At the r²SCAN level, rhombohedral Ti3C2 [R-3c] shows a volume per atom of 12.0 Å^3/atom. At the PET-OMat-S (machine-learned potential) level, Au4CuSi [P4/mmm] shows a volume per atom of 18.1 Å^3/atom.